Cl-terminated m-HfO₂(1̄11) (9.2 Cl nm⁻²), reaction Hf* + 4 Cl* + NH3(g) → Hf vacancy + HfCl4(NH3)(g) at a top Hf atom (originally bonded to 4 O and 3 Cl), 1.31 nm² cell by ωB97M-V//r2SCAN+rVV10 (remark: not checked against measurements; includes the strain of a crowded layer; may include a rearrangement of the surface) → total reaction energy per atom removed 0.69 eV
ZnF₂(s) (P42/mnm), etch reaction ZnF2(s) + 2 CO(g) → ZnF2(CO)2(g) by RPBE//r2SCAN+rVV10 (remark: only r2SCAN+rVV10 has a lab check's verdict) → total reaction energy per atom removed 1.15 eV
F-terminated α-Al₂O₃(0001) (15.3 F/nm²), reaction Al* + 3 F* + 2 HCOOH(g) → Al vacancy + AlF(HCOO)2(g) + 2 HF(g) at a top Al atom (originally bonded to 3 O and 3 F), 1.37 nm² cell by rev-vdW-DF2//r2SCAN+rVV10 (remark: r2SCAN+rVV10 missed its lab check on which materials etch) → total reaction energy per atom removed 3.93 eV
ScF₃(100) at its fivefold site, reaction Sc* + 3 F* + H(Me2amd)(g) → Sc vacancy + ScF2(Me2amd)(g) + HF(g) (Me2amd = N,N'-dimethylacetamidinate) at a top Sc atom (originally bonded to 5 F), 1.62 nm² cell by HSE06-D3(BJ)//r2SCAN+rVV10 (remark: r2SCAN+rVV10 missed its lab check on which materials etch; the vacancy's form may be peculiar to r2SCAN+rVV10) → total reaction energy per atom removed 5.66 eV
fluorinated (111)-oriented slab of bixbyite In₂O₃ with 3.4 × 10¹⁴ fluorine atoms per cm², reaction In* + 3 F* + 3 H2(g) → In vacancy + InH3(g) + 3 HF(g) at a top In atom (originally bonded to 3 O and 3 F), 1.78 nm² cell by RPBE//r2SCAN+rVV10 (remark: r2SCAN+rVV10 missed its lab check on which materials etch) → total reaction energy per atom removed 5.03 eV
LaCl₃ (101̄0), reaction La* + 3 Cl* + HI(g) → La vacancy + LaCl2I(g) + HCl(g) at a top La atom (originally bonded to 8 Cl), 1.96 nm² cell by HSE06-D3(BJ)//r2SCAN+rVV10 (remark: r2SCAN+rVV10 missed its lab check on which materials etch) → total reaction energy per atom removed 5.08 eV
α-phase AlF₃(112̄0), reaction Al* + 3 F* + Al(CH3)3(g) → Al vacancy + AlF2(CH3)(g) + AlF(CH3)2(g) at a top Al atom (originally bonded to 5 F), 1.39 nm² cell by r2SCAN+rVV10 (remark: this method missed its lab check on which materials etch) → total reaction energy per atom removed 3.88 eV
clean bixbyite Sc₂O₃(111), reaction Sc* + 3 HCOOH(g) → Sc vacancy holding 3 H + Sc(HCOO)3(g) at a top Sc atom (originally bonded to 5 O), 1.67 nm² cell by ωB97M-V//r2SCAN+rVV10 (remark: r2SCAN+rVV10 missed its lab check on which materials etch; the last uptake includes an O atom's return to its site) → total reaction energy per atom removed -0.51 eV
bulk CuCl (F-43m), etch reaction CuCl(s) + CNCH3(g) → CuCl(CNCH3)(g) by HSE06-D3(BJ)//r2SCAN+rVV10 (remark: only r2SCAN+rVV10 has a lab check's verdict) → total reaction energy per atom removed 0.25 eV
bulk copper (Fm-3m), etch reaction Cu(s) + HCl(g) + CNCH3(g) → CuCl(CNCH3)(g) + 0.5 H2(g) by rev-vdW-DF2//r2SCAN+rVV10 (remark: only r2SCAN+rVV10 has a lab check's verdict) → total reaction energy per atom removed -0.45 eV
HfF₄ (100), reaction Hf* + 4 F* + 2 Hacnac(g) → Hf vacancy + HfF2(acnac)2(g) + 2 HF(g) (acnac = 4-iminopent-2-en-2-olate) at a top Hf atom (originally bonded to 6 F), 1.52 nm² cell by RPBE//r2SCAN+rVV10 (remark: r2SCAN+rVV10 missed its lab check on which materials etch) → total reaction energy per atom removed 1.28 eV
SrF₂(s) (Fm-3m), etch reaction SrF2(s) + pyridine(g) → SrF2(py)(g) (py = pyridine) by HSE06-D3(BJ)//r2SCAN+rVV10 (remark: only r2SCAN+rVV10 has a lab check's verdict) → total reaction energy per atom removed 3.62 eV
pristine NiO(100) surface, reaction Ni* + 2 CH3OH(g) → Ni vacancy holding 2 H + Ni(OCH3)2(g) at a top Ni atom (originally bonded to 5 O), 1.38 nm² cell by r2SCAN+rVV10 (remark: this method missed its lab check on which materials etch) → total reaction energy per atom removed 2.09 eV
HfF₄ (100), reaction Hf* + 4 F* + 2 CH3OH(g) → Hf vacancy + HfF2(OCH3)2(g) + 2 HF(g) at a top Hf atom (originally bonded to 6 F), 1.52 nm² cell by r2SCAN+rVV10 (remark: this method missed its lab check on which materials etch) → total reaction energy per atom removed 4.45 eV
GaF₃(s) (R-3c), etch reaction GaF3(s) + 3 HCOOH(g) → Ga(HCOO)3(g) + 3 HF(g) by HSE06-D3(BJ)//r2SCAN+rVV10 (remark: only r2SCAN+rVV10 has a lab check's verdict) → total reaction energy per atom removed 1.94 eV
SnF4(001), reaction Sn* + 4 F* + HI(g) → Sn vacancy + SnF3I(g) + HF(g) at a top Sn atom (originally bonded to 6 F), 1.65 nm² cell by r2SCAN+rVV10 (remark: this method missed its lab check on which materials etch) → total reaction energy per atom removed 3.81 eV
bare β-Ga2O3(010), reaction Ga* + 3 HCl(g) + PMe3(g) → Ga vacancy holding 3 H + GaCl3(PMe3)(g) at a top Ga atom (originally bonded to 3 O), 1.37 nm² cell by r2SCAN+rVV10 (remark: not checked against measurements; the surface is metastable, as it has a lower form) → total reaction energy per atom removed -5.61 eV
fluorinated rutile SnO2(110), with 9.3 F per nm², reaction Sn* + 4 F* + H2(g) → Sn vacancy + SnHF3(g) + HF(g) at a top Sn atom (originally bonded to 5 O and 1 F), 1.29 nm² cell by ωB97M-V//r2SCAN+rVV10 (remark: r2SCAN+rVV10 missed its lab check on which materials etch; sensitive to the slab's thickness) → total reaction energy per atom removed 5.98 eV
MnCl₂ (101̄4), reaction Mn* + 2 Cl* + 2 pyridine(g) → Mn vacancy + MnCl2(py)2(g) (py = pyridine) at a top Mn atom (originally bonded to 5 Cl), 1.58 nm² cell by rev-vdW-DF2//r2SCAN+rVV10 (remark: not checked against measurements) → total reaction energy per atom removed 0.17 eV
unmodified (101̄0) surface of B4-type (wurtzite) ZnO, reaction Zn* + 2 HCl(g) + NH3(g) → Zn vacancy holding 2 H + ZnCl2(NH3)(g) at a top Zn atom (originally bonded to 3 O), 1.34 nm² cell by rev-vdW-DF2//r2SCAN+rVV10 (remark: not checked against measurements) → total reaction energy per atom removed -2.06 eV
fluorinated anatase TiO₂(101) (10.3 F nm⁻²), reaction Ti* + 4 F* + Hacac(g) → Ti vacancy + TiF3(acac)(g) + HF(g) at a top Ti atom (originally bonded to 4 O and 2 F), 1.16 nm² cell by rev-vdW-DF2//r2SCAN+rVV10 (remark: r2SCAN+rVV10 missed its lab check on which materials etch) → total reaction energy per atom removed 2.95 eV
NiCl₂(s) (R-3m), etch reaction NiCl2(s) + 2 Hhfac(g) → Ni(hfac)2(g) + 2 HCl(g) by HSE06-D3(BJ)//r2SCAN+rVV10 (remark: only r2SCAN+rVV10 has a lab check's verdict; a structure isn't fully relaxed; another spin state is close in energy) → total reaction energy per atom removed 2.08 eV
adatom on Ru(0001), reaction Ru* + 2 CO(g) → Ru(CO)2(g) at the added Ru atom (originally bonded to 3 Ru), 1.57 nm² cell by r2SCAN+rVV10 (remark: not checked against measurements) → total reaction energy per atom removed 0.49 eV
bulk iridium (Fm-3m), etch reaction Ir(s) + 2 HCOOH(g) → Ir(HCOO)2(g) + H2(g) by rev-vdW-DF2//r2SCAN+rVV10 (remark: only r2SCAN+rVV10 has a lab check's verdict) → total reaction energy per atom removed 4.08 eV